SevenNet-0 (machine-learned potential) gives SiGe2 (#20) a Debye temperature (elastic) of 227.7 K.